First-principles data

GGA-PBE predicts that ordered Ge0.75Si0.25 (11-20) in No. 156 (6.0 Å film, hydrogen-capped) has a surface energy referenced to the bulk and molecular H2 of 0.286 J m⁻².

DFT-LDA predicts that Ge1 Si5 (100) in No. 44 (7.8 Å film, hydrogen-capped) (remark: doubtful: it includes the strain energy of another functional's geometry) has a surface energy referenced to the bulk and molecular H2 of 0.137 J m⁻².

GGA-PBEsol gives c-Si (001) (10.9 Å film, hydrogen-capped) a surface energy referenced to the bulk and molecular H2 of 0.487 J m⁻².

PBE+D3(BJ) gives the (10-10) surface of lonsdaleite (C) in P63/mmc (10.8 Å film, hydrogen-capped) a surface energy referenced to the bulk and molecular H2 of -0.465 J m⁻².

GGA-PBEsol predicts that Ge5 Si1 (100) in No. 44 (4.0 Å film, hydrogen-capped) has a surface energy referenced to the bulk and molecular H2 of 0.317 J m⁻².

MACE-MPA-0 (machine-learned potential) predicts that wurtzite Si0.5Ge0.5 (11-20) in No. 186 (5.9 Å film, hydrogen-capped) has a surface energy referenced to the bulk and molecular H2 of 0.175 J m⁻².

DFT-LDA gives 4H-SiC (10-10) (8.0 Å film, hydrogen-capped) (remark: doubtful: it includes the strain energy of another functional's geometry) a surface energy referenced to the bulk and molecular H2 of -0.306 J m⁻².

PET-MAD-S 1.6 (machine-learned potential) gives the (110) surface of zinc-blende SnC in F-43m (5.3 Å film, hydrogen-capped) a surface energy referenced to the bulk and molecular H2 of -0.091 J m⁻².

MACE-MPA-0 (machine-learned potential) predicts that the (11-20) facet of tin germanide (SnGe2) in No. 156 (6.3 Å film, hydrogen-capped) has a surface energy referenced to the bulk and molecular H2 of 0.347 J m⁻².

GGA-PBEsol gives ordered Sn0.5Si0.5 (100) in No. 51 (8.6 Å film, hydrogen-capped) (remark: doubtful: it includes the strain energy of another functional's geometry) a surface energy referenced to the bulk and molecular H2 of 0.252 J m⁻².

PET-OMat-S (machine-learned potential) gives the (100) surface of Si3GeSn2 in Imm2 (4.1 Å film, hydrogen-capped) a surface energy referenced to the bulk and molecular H2 of 0.143 J m⁻².

GGA-PBE gives ordered Sn0.5Ge0.5 (110) in No. 216 (8.6 Å film, hydrogen-capped) a surface energy referenced to the bulk and molecular H2 of 0.318 J m⁻².

GGA-PBE predicts that the (010) facet of tin silicide (SnSi5) in No. 44 (11.9 Å film, hydrogen-capped) (remark: doubtful: it includes the strain energy of another functional's geometry) has a surface energy referenced to the bulk and molecular H2 of 0.143 J m⁻².

r²SCAN gives Ge1 Si4 Sn1 (010) in No. 44 (8.1 Å film, hydrogen-capped) (remark: doubtful: it includes the strain energy of another functional's geometry) a surface energy referenced to the bulk and molecular H2 of 0.184 J m⁻².

r²SCAN predicts that the (100) surface of SnSi3 in P2/m (11.4 Å film, hydrogen-capped) has a surface energy referenced to the bulk and molecular H2 of 0.233 J m⁻².

GGA-PBEsol gives ordered Ge0.25Si0.75 (010) in No. 44 (12.8 Å film, hydrogen-capped) a surface energy referenced to the bulk and molecular H2 of 0.229 J m⁻².

PET-OMAD-S (machine-learned potential) predicts that the (111) surface of diamond-cubic Ge in Fd-3m (13.3 Å film, hydrogen-capped) has a surface energy referenced to the bulk and molecular H2 of 0.279 J m⁻².

PET-OMat-S (machine-learned potential) predicts that the (100) surface of SnGe3 in Pmn21 (4.2 Å film, hydrogen-capped) has a surface energy referenced to the bulk and molecular H2 of 0.274 J m⁻².

GGA-PBEsol predicts that lonsdaleite-type Sn (0001) (18.9 Å film, hydrogen-capped) has a surface energy referenced to the bulk and molecular H2 of 0.386 J m⁻².

PET-OMat-S (machine-learned potential) gives Ge1 Si2 (001) in No. 15 (6.5 Å film, hydrogen-capped) a surface energy referenced to the bulk and molecular H2 of 0.100 J m⁻².

vdW-DF predicts that the (100) surface of SnSi2 in Imma (6.1 Å film, hydrogen-capped) (remark: doubtful: it includes the strain energy of another functional's geometry) has a surface energy referenced to the bulk and molecular H2 of 0.102 J m⁻².

rev-vdW-DF2 predicts that Ge2 Si1 (100) in No. 31 (5.9 Å film, hydrogen-capped) (remark: doubtful: it includes the strain energy of another functional's geometry) has a surface energy referenced to the bulk and molecular H2 of 0.389 J m⁻².

MACE-MPA-0+D3(BJ) (machine-learned potential) predicts that Ge1 Si1 Sn1 (100) in No. 12 (12.4 Å film, hydrogen-capped) has a surface energy referenced to the bulk and molecular H2 of 0.375 J m⁻².